Computed values

At the HISS level, monoclinic Ag2Cu2Pt3 [C2/m, monoclinic] shows a theoretical bandgap energy of 0.00 eV.
According to SevenNet-0 (machine-learned potential), Mg-site Sb in tetragonal Cd2Hg2MgS5 [I-4m2, tetragonal] (1/5 substitution) has a substitutional energy of 2.41 eV.
According to LMBJ, Cd3SeTe2 [Cm] has a theoretical maximum gap around the Fermi energy of 1.647 eV and a theoretical energy separation between the highest filled and lowest empty states of 1.647 eV.
According to optB86b-vdW, Zr-site Rh in cubic N4Zr3 (dopant: Rh, 16.7%) (remark: doubtful: the moment doesn't fit the electron count, so bands are partly filled on this k-mesh) has a total spin magnetic moment of the cell of 0.604 μB and a maximum atom-resolved spin moment of 0.287 μB.
At the TM level, CuAgN2C2O2 [P-1] (remark: doubtful: it includes the strain energy of another functional's geometry) shows a mixing energy relative to AgNCO and CuNCO in the Cmcm structure of -5.268 meV per atom.
At the PET-OMat-S (machine-learned potential) level, As substituting for N (site 1 of 2) in IrN2 [P21/c] (1 in 32) (remark: doubtful: the cell isn't fully relaxed) shows a substitutional energy of 2.22 eV.
At the r2SCAN+SOC level, Pb substituting for As in a sheet of SnAsTe3 (1 in 7) (remark: doubtful: it includes the strain energy of another functional's geometry) shows a substitutional energy of -0.73 eV.
According to PET-OMat-S (machine-learned potential), a neutral As vacancy (site 1 of 3) in monoclinic As5PY6 [C2/m, monoclinic] (36-atom supercell, elemental reference states) has a ΔE_f of 3.00 eV.